Simulation summary

- hydrogen-terminated germanium (111) with one Ge-H bond per top-layer atom, etch step (*Ge)GeHF2 + HF(g) + H2O(g) → *GeH + GeHF3(g) + H2O(g) (HF breaking the last Ge-Ge back bond, with H2O as the proton's relay), 1.25 nm² cell: transition-state theory on rev-vdW-DF2//r2SCAN+rVV10 (remark: r2SCAN+rVV10 missed its lab check on barriers; a lower path may exist) common logarithm of the rate coefficient in s⁻¹ for crossing the barrier from the adsorbed state at 25 °C -13.4, common logarithm of the rate coefficient in s⁻¹ for crossing the barrier from the adsorbed state at 250 °C -2.6, common logarithm of the rate coefficient in s⁻¹ for crossing the barrier from the adsorbed state at 600 °C 3.2
- reaction 7/4 ZrI4(g) + 1/2 Si2Cl6(g) + 7/2 H2(g) → ZrSi(s) + 3/4 ZrCl4(g) + 7 HI(g): rev-vdW-DF2 (remark: this method missed its lab check, putting depositions too far uphill) ΔE_rxn (electronic) 5.03 eV, ΔG_rxn (200 °C, each gas at 1 bar) 3.42 eV, ΔG_rxn (300 °C, each gas at 1 bar) 3.13 eV, ΔG_rxn (400 °C, each gas at 1 bar) 2.84 eV
- gaseous Ru(PhEt)(cod), name: (1,5-cyclooctadiene)(ethylbenzene)ruthenium: G0W0@ωB97X-D3(BJ)//ωB97X-D3(BJ) (remark: not checked against measurements) ionization energy of occupied level 25, counted from the highest, degenerate levels grouped 19.2 eV, ionization energy of occupied level 26, counted from the highest, degenerate levels grouped 20.0 eV, ionization energy of occupied level 27, counted from the highest, degenerate levels grouped 20.8 eV, ionization energy of occupied level 28, counted from the highest, degenerate levels grouped 21.2 eV, ionization energy of occupied level 29, counted from the highest, degenerate levels grouped 23.4 eV, ionization energy of occupied level 30, counted from the highest, degenerate levels grouped 23.9 eV
- the gas-phase protolysis SnHCl + H2 → SnH2 + HCl: PW6B95-D3(BJ)//ωB97X-D3(BJ) (remark: the same calculation in ωB97M-V missed its lab check on activation energies; the saddle lies below the separated products) Δ‡H at 298 K (singlet PES, referenced to separated reactants) 107.2 kJ/mol
- exchange reaction RhCl(CO)2(g) + GeH4(g) → RhH(CO)2(g) + GeH3Cl(g): ωB97M-V//ωB97X-D3(BJ) Eckart tunnelling correction κ for the highest-energy TS at 100 °C 1, Eckart tunnelling correction κ for the highest-energy TS at 200 °C 1, Eckart tunnelling correction κ for the highest-energy TS at 300 °C 1, Eckart tunnelling correction κ for the highest-energy TS at 400 °C 1
- ethylenediamine-assisted reaction Si(OSiH3)3-OH + H2O (aq, Si-O cleavage, SiO2 cluster model), 3 further explicit waters, etchant at 1 mol/L, a second alternative to the lowest path found, associative path: LC-ωPBE-D3(BJ)/SMD//B3LYP-D4 (remark: this method missed its lab check) Gibbs free energy barrier at 25 °C (largest rise from the reactants or any preceding minimum) 63.3 kJ/mol
- rhombohedral dibismuth tritelluride, interstitial Ar, in the growth that favours it most, with chemical potentials relative to the elements of 0 eV for Ar: r2SCAN+rVV10 with HSE06 band edges (remark: a lower state may be missing; not converged with the cell's size; the defect may not keep this charge in a larger cell; not checked against measurements) charge-state +1 formation energy (EF at the VB maximum) 2.37 eV
- reaction TaCl3Br2(g) + e⁻ → TaCl3Br⁻(g) + Br(g): CCSD(T)//ωB97X-D3(BJ) (remark: not checked against measurements; a ground state's spin is unsure) reaction threshold energy from thermochemistry at 0 K 0.99 eV
- dissociation of adsorbed CCCH2O into adsorbed CCCHO and H on Ir(100): rev-vdW-DF2 (remark: not checked against measurements) reaction energy with each species adsorbed separately -0.36 eV
- clean anatase-TiO2(101) slab, Cl atom (bonded to Ta; 2.4 Å above the adsorbate-free surface's top heavy atom; one of 2 alike) of intact adsorbed TaCl5, coverage 0.86 per nm²: HSE06 ΔSCF on r2SCAN+rVV10 geometries (remark: its lab check passed, but had no case like this) binding energy Eb of the chlorine 2p3/2 level with respect to the vacuum level of the surface without adsorbates (calibrated to one measured line) 204.29 eV
- ferroelectric o-phase (Pca21) Hf0.5Zr0.5O2 (001) layer between two grounded W (110) contacts, 8 cation planes thick, ordered alloy, bcc W strained to fit the film, single domain, polarization counted from cubic fluorite, with Ga in place of all the outermost cations and 1/2 O removed for each outermost cation at its top interface, polarized away from the top interface: PBEsol with a finer k-mesh on r2SCAN+rVV10 geometries (remark: the same calculation in HSE06 missed its lab check; an interface reacted) electron injection barrier at the electrode from which the polarization points away 2.55 eV, conduction-band offset from the electrode Fermi level (P toward the interface) 1.75 eV, p-type Schottky barrier with polarisation pointing away from the interface 1.49 eV, Φp (P pointing toward the interface) 2.30 eV
- monoclinic HfO2 (P21/c), F on O's site next to Ti on Hf's site, on the O site with 3 Hf neighbours at a mean 2.08 Å, net spin 0 μB at charge +1 and 1 μB at charge 0, in a metastable form at charge 0: HSE (remark: the host also self-traps holes; such values missed their lab check) full width at half maximum of the emission band at 0 K for hole capture at charge 0 0.56 eV
- hafnium zirconate (Pc), substitutional Mg on the Hf site complexed with substitutional Ta on the Hf site, polar orthorhombic phase, Hf and Zr in alternate (001) planes, charge 0, spin 1/2, about C1 symmetry, nucleus: Ta with 7 O at 1.87 to 2.26 Å, part of the defect, 3.76 Å from the atom with the most spin: DD-PBE0 on HSE06 geometries (remark: transition-metal guests' couplings missed their lab check; the isotropic part lacks core polarization) ¹⁸¹Ta anisotropic hyperfine parameter b (A∥ = a + 2b) -0.28 MHz
- bilayer of ZrSSe (S-Zr-Se from the bottom) on ZrSSe (Se-Zr-S from the bottom) midway between AcB CaB and AcB AbC stacking, sites lettered from the bottom, anions in capitals: optB86b-vdW (remark: not checked against measurements; sensitive to the choice of valence shells) energy relative to AcB CaB stacking 11.95 meV per unit cell, vertical separation between the closest atomic planes of neighboring layers 3.079 angstrom
- an SnS-type monolayer of SnSiS2 (Si and S above, Sn and S below), relaxed from a polar start: r2SCAN+rVV10 (remark: not checked against measurements; another form is lower than the polar one) mean effective charge of a metal cation over its polar off-centre shift 3.9 e
- a free-standing (011) film of 8 cation layers cut from polar orthorhombic (Pca21) ZrO2, polar axis c, with 2 × (O replaced by 2 F) on each face per 38 Å² cell: one-shot HSE06 on r2SCAN+rVV10 orbitals and geometries (remark: not checked against measurements; the bare film is only metastable; it may have no barrier to the lower form; only metastable) ΔIP vs. bare film (bulk VBM reference, mean of both surfaces) 3.34 eV